DFT results

With DFT-PBEsol, we obtain for Lu_Ti in baddeleyite-type titanium(IV) oxide (1/8 substitution) a substitutional energy of 1.55 eV.